First-principles data

clean (110)-oriented GaSb surface, reaction Ga(CH3)3(g) → Ga(CH3)2* + CH3* (dissociative adsorption; Ga(CH3)2 goes to the Sb atom and CH3 to the Ga atom) at two bonded surface atoms (bare Ga and bare Sb), periodic surface cell, 1.58 nm² by r²SCAN+rVV10 -> bond distance of the new Ga-Sb bond in the product state 2.62 angstrom, bond distance of the new C-Ga bond in the product state 1.98 angstrom